Calculated properties

Crystal  Symmetry  Functional  Electron effective mass [electron masses]
Ca2 I6 Sr1  #189  DFT-PBEsol  0.53